Computed values

[PBEsol] CsRbHfBr4I2 (Cm): mean electronic relative permittivity = 3.787, long-wavelength refractive index (mean over directions) = 1.946
[PBEsol] NbRh3Ga2 (P4/mmm): density of states within about 0.2 eV of the Fermi level = 0.338 states/eV per atom, shear modulus (Hill average) = 103.4 GPa, Young's modulus (Hill average) = 269.5 GPa, elastic constant C11 = 370.3 GPa, elastic constant C12 = 138.0 GPa, elastic constant C13 = 174.6 GPa
[PET-OMat-S (machine-learned potential)] CaCuNiP2 (I-4m2): elastic constant C44 = 76.34 GPa, Poisson's ratio (Hill average) = 0.255, longitudinal speed of sound in a polycrystal = 6.159 km/s, transverse speed of sound in a polycrystal = 3.534 km/s, elastic Debye temperature = 475.3 K
[r2SCAN+D3(BJ)-ATM] Si5C3 (R3m), +2% [0001] uniaxial strain: volume = 12.4 Å³ per atom
[r2SCAN] Ag10PtAu (Fmmm): lowest optical phonon at the zone centre (negative if imaginary) = 42.93 cm⁻¹
[HSE06] Ca6Te2Se3 (C2/m): lowest optical phonon at the zone centre (negative if imaginary) = 70.13 cm⁻¹
[PBEsol] PbZn3SSe3 (Pmm2): formation energy = -0.53 eV per atom
[SOGGA] Ca3Se2Te (P-3m1): elastic Debye temperature = 301.6 K
[PBEsol+DMFT] ordered ScHf0.5Zr0.5Ti2Sb2 (Amm2): largest lasting moment of a d shell in the paramagnet = 0.337 μB, largest instantaneous moment of a d shell = 1.690 μB, mass enhancement of the quasiparticles = 1.264
[BEEF-vdW] Cu2AuBiSe4 (I-42m): density of states within about 0.4 eV of the Fermi level = 0.666 states/eV per atom
[RS-DDH] HfPtSi (F-43m): calculated band gap = 1.57 eV
[r2SCAN] zinc-blende CdSe, +2% equibiaxial strain in (110), other strain components zero: energy relative to the unstrained cell = 7.228 meV/atom, mean in-plane stress, positive in tension = 2.160 GPa
[PBEsol+D3] RbMgAs3O6 (R3) (remark: doubtful): hole mass (harmonic mean over directions) = 3.140 m_e
[HSE06] Ba6TiO8 (Fm-3m): calculated smallest direct gap = 3.389 eV
[SevenNet-0 (machine-learned potential)] Ti3V3MoW2Co3 (Imm2): volume = 13.9 Å³ per atom
[PET-MAD-S 1.6 (machine-learned potential)] Mg4LaZn3 (P4/mmm): formation energy = -0.18 eV per atom